First-principles data

SevenNet-0 (machine-learned potential) predicts that NaLaTi2O6 in P4/mmm has a Hill shear modulus of 83.51 GPa, an E_Hill of 215.8 GPa, a c11 of 302.1 GPa, a c12 of 94.47 GPa, a c13 of 117.6 GPa and a c33 of 295.1 GPa.